## triclinic AuSe4S2Br2(111) surface in P-1
r2SCAN+rVV10 results
work function: 4.97 eV

## Li4Ti2O5 in Cmmm, (100) surface
r2SCAN meta-GGA results
work function: 1.60 eV

## Zn2Ti3O8 in P63mc
Boltzmann equation in r2SCAN+U results
proportion of κ_lat carried by intermode tunnelling at room temperature calculated with r2SCAN+U: 21.69 %
lattice thermal conductivity anisotropy κ_max/κ_min at room temperature (r2SCAN+U, BTE): 1.43
lowest directional κL at room temperature (r2SCAN+U, phonon BTE): 3.08 W/m-K
average frequency-normalised phonon broadening at room temperature at the r2SCAN+U level: 5.1 %
average lattice thermal conductivity at room temperature from the Boltzmann transport equation with r2SCAN+U: 3.96 W/m-K

## tetragonal YScMg6 in P4/mmm
r2SCAN meta-GGA results
magnetic moment: 0.00 μ_B/atom